First-principles data

rhombohedral KSmSe₂ [R3̄m, rhombohedral]
functional: PBEsol+SOC
DOS near E_F (about ±0.2 eV): 2.060 states/eV per atom
maximum site-projected spin moment: 5.154 μ_B
maximum magnitude of the site-projected orbital moment: 1.989 μ_B

tetragonal Mg₄VO₅ [I4/m, tetragonal], two-up, one-down spin sequence
functional: AM05
net spin moment: 0.10 Bohr magnetons per atom

tetragonal CrPt₂Zn [P4/mmm, tetragonal]
functional: SevenNet-l3i5 (machine-learned potential)
remark: doubtful: it relaxed to a cell whose proportions differ from the given one's by over 8%
θ_D from elastic constants: 261.9 K

rhombohedral In₄AlN₄Sb [R3m, rhombohedral], -1% (0001) biaxial strain
functional: PBEsol
mean atomic volume: 16.8 Å^3/atom